DFT results

r²SCAN+rVV10 with HSE06 band edges run on Fm-3m SrO(100) on R-3m CdCN2(01-12), fit 2 finished: E_v(SrO) - E_v(CdCN2) = -0.210 eV, E_c(SrO) - E_c(CdCN2) = 0.968 eV
r²SCAN+rVV10 with HSE06 band edges run on R-3c AlF3(01-12) on I-42d SiO2(001) finished: E_v(AlF3) - E_v(SiO2) = -1.53 eV, E_c(AlF3) - E_c(SiO2) = 1.38 eV
r²SCAN+rVV10 with HSE06 band edges run on P21 HfZrO4(10-2) [ferroelectric hafnia (210)]/Cmcm NaAlF4(010) junction finished: E_v(HfZrO4) - E_v(NaAlF4) = 2.98 eV, E_c(HfZrO4) - E_c(NaAlF4) = -0.591 eV
r²SCAN+rVV10 with HSE06 band edges run on P42/mnm MgF2(100)/Pa-3 SrN2O6(110) junction finished: E_v(MgF2) - E_v(SrN2O6) = -1.68 eV, E_c(MgF2) - E_c(SrN2O6) = 2.17 eV
r²SCAN+rVV10 with HSE06 band edges run on Fm-3m SrCl2(111)/P-3m1 HfS2(0001) junction finished: E_v(SrCl2) - E_v(HfS2) = -1.45 eV, E_c(SrCl2) - E_c(HfS2) = 3.35 eV
r²SCAN+rVV10 with HSE06 band edges run on Fm-3m NaCl(100) on Pnma CuSbS2(001) finished: E_v(NaCl) - E_v(CuSbS2) = -2.49 eV, E_c(NaCl) - E_c(CuSbS2) = 2.56 eV
r²SCAN+rVV10 with HSE06 band edges run on Pnma La2TiO5(100) on I-42d CuGaSe2(110), fit 2 finished: E_v(La2TiO5) - E_v(CuGaSe2) = -2.60 eV, E_c(La2TiO5) - E_c(CuGaSe2) = 1.13 eV
r²SCAN+rVV10 with HSE06 band edges run on Fm-3m NaF(100)/P-3m1 CaMg2Sb2(0001) junction finished: E_v(NaF) - E_v(CaMg2Sb2) = -6.52 eV, E_c(NaF) - E_c(CaMg2Sb2) = 1.15 eV
r²SCAN+rVV10 with HSE06 band edges run on Fm-3m MgO(100)/F-43m ZnS(110) junction finished: E_v(MgO) - E_v(ZnS) = 0.134 eV, E_c(MgO) - E_c(ZnS) = 3.42 eV
r²SCAN+rVV10 with HSE06 band edges run on R-3c AlF3(01-12)/P42/mnm ZnSb2O6(101) junction finished: E_v(AlF3) - E_v(ZnSb2O6) = -2.78 eV, E_c(AlF3) - E_c(ZnSb2O6) = 5.15 eV
r²SCAN+rVV10 with HSE06 band edges run on Pm-3m Na3OCl(100)/I4/mmm Ca4P2O(001) junction finished: E_v(Na3OCl) - E_v(Ca4P2O) = -1.84 eV, E_c(Na3OCl) - E_c(Ca4P2O) = -0.211 eV
r²SCAN+rVV10 with HSE06 band edges run on Fm-3m CaF2(111)/F-43m ZnS(111)A junction, fit 2 finished: E_v(CaF2) - E_v(ZnS) = -4.58 eV, E_c(CaF2) - E_c(ZnS) = 1.51 eV
r²SCAN+rVV10 with HSE06 band edges run on P42/mnm SnO2(110)/P42/mnm ZnF2(110) junction finished: E_v(SnO2) - E_v(ZnF2) = 1.13 eV, E_c(SnO2) - E_c(ZnF2) = -2.17 eV
r²SCAN+rVV10 with HSE06 band edges run on Fm-3m LiBr(100)/Cmce BaSiN2(010) junction finished: E_v(LiBr) - E_v(BaSiN2) = -3.29 eV, E_c(LiBr) - E_c(BaSiN2) = -1.29 eV
r²SCAN+rVV10 with HSE06 band edges run on Fm-3m CaO(100)/Pm-3m CsPbF3(100) junction finished: E_v(CaO) - E_v(CsPbF3) = -1.05 eV, E_c(CaO) - E_c(CsPbF3) = 1.50 eV
r²SCAN+rVV10 with HSE06 band edges run on P-3m1 ZrSe2(0001)/Pbam Ca2SnO4(010) junction finished: E_v(ZrSe2) - E_v(Ca2SnO4) = 1.31 eV, E_c(ZrSe2) - E_c(Ca2SnO4) = -2.32 eV
r²SCAN+rVV10 with HSE06 band edges run on F-43m YPtSb(110) on P-4m2 CdZnTe2(100) [zincblende (110)] finished: E_v(YPtSb) - E_v(CdZnTe2) = 1.66 eV, E_c(YPtSb) - E_c(CdZnTe2) = 0.769 eV
r²SCAN+rVV10 with HSE06 band edges run on P-3m1 MgI2(0001)/R-3m RbHoSe2(11-20) junction, fit 2 (remark: 4f levels left out) finished: E_v(MgI2) - E_v(RbHoSe2) = -1.74 eV, E_c(MgI2) - E_c(RbHoSe2) = -0.166 eV
r²SCAN+rVV10 with HSE06 band edges run on Fm-3m BaO(100)/P4mm BaTiO3(100) junction, fit 3 finished: E_v(BaO) - E_v(BaTiO3) = -0.0335 eV, E_c(BaO) - E_c(BaTiO3) = -0.0911 eV
r²SCAN+rVV10 with HSE06 band edges run on P63/mmc BN(0001)/P63/mmc WS2(0001) junction finished: E_v(BN) - E_v(WS2) = -0.761 eV, E_c(BN) - E_c(WS2) = 3.25 eV
r²SCAN+rVV10 with HSE06 band edges run on F-43m CdS(110)/Fm-3m Li2Se(110) junction finished: E_v(CdS) - E_v(Li2Se) = -0.164 eV, E_c(CdS) - E_c(Li2Se) = -1.73 eV
r²SCAN+rVV10 with HSE06 band edges run on Pnma PbCl2(001)/R-3m Ca2AsI(0001) junction finished: E_v(PbCl2) - E_v(Ca2AsI) = -2.98 eV, E_c(PbCl2) - E_c(Ca2AsI) = -0.826 eV
r²SCAN+rVV10 with HSE06 band edges run on P-3m1 La2O2Se(0001)/P-3m1 La2O2S(0001) junction, fit 3 finished: E_v(La2O2Se) - E_v(La2O2S) = 0.793 eV, E_c(La2O2Se) - E_c(La2O2S) = -0.0282 eV
r²SCAN+rVV10 with HSE06 band edges run on Pm-3m Ca3PN(110) on R-3c AlF3(10-14) finished: E_v(Ca3PN) - E_v(AlF3) = 8.11 eV, E_c(Ca3PN) - E_c(AlF3) = -1.02 eV